Crystal; Functional; Minimum adsorbate–surface Zn–Rh distance [angstrom]; Length of the Zn–F bond in the adsorbed state [angstrom]
ZnF adsorbed on Rh(111); rev-vdW-DF2; 2.60; 1.77